compound  symmetry  case  functional  remark  result
Cu3Ge(3 1 1) surface  Pm-3m  11.0 Å thick film  r²SCAN+SOC  -  density of electronic states g(E) within roughly 0.2 eV on either side of the Fermi level 0.328 states/eV per atom
L12 NbRh3(1 1 1) surface  -  11.1 Å thick film  DFT (r2SCAN)  -  density of electronic states g(E) within roughly 0.2 eV on either side of the Fermi level 0.846 states/eV per atom
LaIr2Al2  P4/nmm  (100) surface, 10.7 Å film  MS-B86bl  doubtful  density of electronic states g(E) within roughly 0.2 eV on either side of the Fermi level 0.604 states/eV per atom
Ni2SnSb(11-20) surface  P-6m2  3.9 Å thick film  r²SCAN+rVV10  doubtful  density of electronic states g(E) within roughly 0.2 eV on either side of the Fermi level 0.440 states/eV per atom
Ca5LaN4(0 1 0) surface  C2/m  5.4 Å thick film  r²SCAN+SOC  -  density of electronic states g(E) within roughly 0.2 eV on either side of the Fermi level 0.297 states/eV per atom
HfCoSi(1 0 0) surface  I4/mmm  9.2 Å thick film  HISS  -  density of electronic states g(E) within roughly 0.2 eV on either side of the Fermi level 0.368 states/eV per atom
Co3NiCu3(11-20) surface  R3m  6.2 Å thick film  DFT (r2SCAN)  -  density of electronic states g(E) within roughly 0.2 eV on either side of the Fermi level 0.651 states/eV per atom; electron spin polarization in an energy window around EF -57.82 %; largest single-site spin moment (m_max) 2.128 μ_B
TiIrPt(10-10) surface  P63/mmc  11.3 Å thick film  DFT-PBEsol  -  density of electronic states g(E) within roughly 0.2 eV on either side of the Fermi level 0.591 states/eV per atom
HfIr2In  I4/mmm  -  optB88-vdW  -  density of electronic states g(E) within roughly 0.2 eV on either side of the Fermi level 0.224 states/eV per atom; ⟨vF⟩ 8.737 10⁵ m/s
Zr2TaMoC4(11-20) surface  R3m  4.8 Å thick film  hybrid DFT (HSE06)  -  density of electronic states g(E) within roughly 0.2 eV on either side of the Fermi level 0.205 states/eV per atom
MgCu6Zn6  P6/mmm  (10-11) surface, 11.4 Å film  DFT-PBEsol  doubtful  density of electronic states g(E) within roughly 0.2 eV on either side of the Fermi level 0.335 states/eV per atom
NiHfAs2  -  (100) film, about 10 Å thick (on the ordered crystal's own axes), with Bi for the outermost As  DFT (r2SCAN)  -  density of electronic states g(E) within roughly 0.2 eV on either side of the Fermi level 0.610 states/eV per atom